DFT results

| Compound | Symmetry | Case | Method | Remark | Result |
|---|---|---|---|---|---|
| MoBr3 adspecies on the Si termination of Mo3Si(110) | - | - | r²SCAN+rVV10//rev-vdW-DF2 | the same calculation in rev-vdW-DF2 missed its lab check | adsorption energy E_ads (negative = bound) -4.30 eV; formation energy, ΔE_form, using solid Mo, HBr gas and H2 gas as references -3.86 eV |
| β-N4Si3 | - | H–vacancy defect pair (H_i–V_N), charge -1, spin 1/2, on the N site with 3 Si at a mean 1.74 Å, about C1 symmetry, nucleus: Si with 3 N at 1.79 to 1.82 Å, 2.79 Å from the atom with the most spin | PBEsol on HSE06 geometries | this charge is never the stable one; the isotropic part lacks core polarization | Fermi-contact hyperfine coupling a for silicon-29 11.0 MHz; anisotropic part b of the silicon-29 hyperfine interaction (where A∥ = a + 2b) -10.4 MHz |
| the gas-phase reaction CHCCHCCCHCHO → CHCCHCCCH + HCO | - | - | CCSD(T)//PBE0-D3(BJ) | not checked against measurements | enthalpy change for the reaction at 298 K 333.7 kJ mol⁻¹ |
| rearranged form of amorphous SiO2 with F | - | one impact of a neutral 25 eV Cl atom, incident along the normal, on a line that passes 0.56 Å from F 1.4 Å below the top and 0.92 Å from Si 2.3 Å below the top, slab at 0 K, at the moment of the greatest force on the projectile | r2SCAN | not checked against measurements; one trajectory, not a mean; a learned potential made the glass | potential energy V (zero for the slab at rest with the projectile far away) 8.63 eV |
| (110)-oriented silicon with hydrogen surface termination outside the reaction site | - | band of the Si-H stretch of SiH bonded to three Si (one mode per cell) at the reacting site after the step SiH2Cl2(g) → SiHCl2* + H* (at two bonded surface atoms (bare Ge and bare Ge)), cell area 1.3 nm² | r²SCAN+rVV10 | the product may have lower forms | mean length of the bonds involved in the stretch 1.492 Å; Cartesian spring constant between the bonded atoms along the internuclear axis 16.1 eV/Å² |
| amorphous ternary oxide containing indium and zinc in a mole ratio of 1 to 2 | - | Zn atom (bonded to 4 O; 3.26 Å from the defect) at an O vacancy holding one H (charge +1; as H on metal; the missing O was bonded to 2 In and 2 Zn; nearest metals Zn at 2.0 Å, Zn at 2.1 Å, In at 2.1 Å, In at 2.4 Å and Zn at 3.4 Å) | HSE06 on r²SCAN geometries | such values missed their lab check; a learned potential made the glass | ⁶⁷Zn quadrupole coupling constant (C_Q) 22.8 MHz |
| NiAl | Pm-3m | in biaxial tension in (110), equal strains in the plane, free along its normal | RPBE | - | in-plane Cauchy stress (σ1 + σ2)/2 under 12% biaxial strain 16.7 GPa; in-plane Cauchy stress (σ1 + σ2)/2 under 13% biaxial strain 16.4 GPa; in-plane Cauchy stress (σ1 + σ2)/2 under 14% biaxial strain 15.6 GPa |
| Y–Ti co-doped polar o-phase HfO2 (Pca2_1) with Y on 6.25% and Ti on 3.12% of cation sites, compensated by vacancies on 1.56% of O sites | - | stress-free cell, one SQS of composition Hf29Y2TiO63, uniform +P to -P reversal, polar ↔ spacer layers | PBEsol | the same calculation in r2SCAN+rVV10 missed its lab check; another path to the same state is lower; real films switch at far lower fields | intrinsic coercive field from the maximum slope of the switching path, forward 14.7 MV/cm; homogeneous-switching coercive field from the path's steepest slope, backward 13.9 MV/cm |